HSE06+rVV10 on r2SCAN+rVV10 geometries run on one Ru atom on free-standing monolayer 1H-MoS2 with Nb in place of one Mo (remark: not checked against measurements; assumes that the spin changes freely) finished: activation energy for penetration of the sheet from the site where it lands = 3.30 eV
r2SCAN+rVV10 on rev-vdW-DF2 geometries run on one yttrium atom on an unsupported, defect-free monolayer of 1H-TaS2 (remark: not checked against measurements; noisy, as this method makes the sheet falsely magnetic) finished: activation energy for penetration of the sheet from the site where it lands = 4.09 eV
rev-vdW-DF2 on r2SCAN+rVV10 geometries run on one Y atom on suspended single-layer 1H-WS2 with two vertically aligned S vacancies, one per face (remark: not checked against measurements) finished: activation energy for penetration of the sheet from the site where it lands = 5.78 eV
RPBE on r2SCAN+rVV10 geometries run on one Al atom adsorbed on 2% biaxially tensile-strained free-standing monolayer h-BN with a single B vacancy (remark: not checked against measurements; the saddle is unconfirmed; leaving the opening costs more) finished: activation energy for penetration of the sheet from the site where it lands = 0.01 eV